cubic AlMoRu<sub>2</sub> (Fm-3m, no. 225); r²SCAN; net magnetization 0.00 μ_B/atom
orthorhombic FeLa<sub>2</sub>O<sub>5</sub> (Pnma, no. 62); r²SCAN+U (remark: the magnetic order is undecided); net magnetization 0.50 μ_B/atom
monoclinic Zn<sub>16</sub>O<sub>15</sub>N (Cm, no. 8); B3LYP (remark: the magnetic order is undecided); net magnetization 0.00 μ_B/atom
Tl8TeS7O24F8 (Cm); HSE; net magnetization 0.00 μ_B/atom